Calculations on an In atom (neighbours O at 2.10, 2.13, 2.23 and 2.33 Å; nearest metal Ga at 2.91 Å; 1.97 Å from the defect) with the most spin in its sphere at an O vacancy (charge +1; the missing O was bonded to 2 In and 1 Ga; nearest metals Ga at 1.9 Å, In at 2.0 Å, In at 2.5 Å, Ga at 3.3 Å and In at 3.7 Å) in low-density amorphous structure of InGaZnO4 at 4.75 grams per cubic centimetre with LAK on r²SCAN geometries (remark: not checked against measurements; a learned potential made the glass; the isotropic part lacks core polarization; this form is never the stable one in HSE06) yield an isotropic hyperfine interaction with the indium-115 nucleus of 2359 MHz, a weakest principal hyperfine coupling to the indium-115 nucleus of 2285 MHz, a principal value of A(¹¹⁵In) with the second-largest magnitude of 2290 MHz and a ¹¹⁵In hyperfine coupling tensor principal component (largest in magnitude) of 2501 MHz.